r²SCAN with the gap of HSE06, with independent particles predicts that stannite Cu2ZnSiTe4 (I-42m) has a highest principal refractive index at 1550 nm of 3.33.

r²SCAN+rVV10 with the gap of HSE06, with independent particles predicts that Cd3MgS4 (Pmn21, No. 31) has a highest principal refractive index at 1550 nm of 2.22.

r²SCAN with the gap of HSE06, with independent particles gives Al2CTe (I-42d, No. 122) a highest principal refractive index at 1550 nm of 2.93.

r²SCAN with the gap of HSE06, with independent particles predicts that Ag2InGaS4 (I-4) has a highest principal refractive index at 1550 nm of 2.48.

r²SCAN with the gap of HSE06, with independent particles gives Cd2Se3TeZn2 (C2, No. 5) a highest principal refractive index at 1550 nm of 2.59.

r²SCAN with the gap of HSE06, with independent particles predicts that SSe3Zn4 (P-43m, No. 215) has a highest principal refractive index at 1550 nm of 2.44.

r²SCAN with the gap of HSE06, with independent particles predicts that Al2S6Zn3 (R3, No. 146) has a highest principal refractive index at 1550 nm of 2.24.

r²SCAN+rVV10 with the gap of HSE06, with independent particles predicts that GeLiSbSe3 (P3m1, No. 156) has a highest principal refractive index at 1550 nm of 4.49.

r²SCAN with the gap of HSE06, with independent particles predicts that CsGaPH (P3m1) has a highest principal refractive index at 1550 nm of 2.58.

r²SCAN with the gap of HSE06, with independent particles gives GaTe (gallium(II) telluride) (R3m, No. 160) a highest principal refractive index at 1550 nm of 3.13.

r²SCAN with the gap of HSE06, with independent particles predicts that Ag4Ge2HgS7 (Cc, No. 9) has a highest principal refractive index at 1550 nm of 2.65.

r²SCAN with the gap of HSE06, with independent particles predicts that Mg2N2Zn (I4/mmm, No. 139) has a highest principal refractive index at 1550 nm of 2.14.

r²SCAN with the gap of HSE06, with independent particles gives CdCsP (P4/nmm, No. 129) a highest principal refractive index at 1550 nm of 2.89.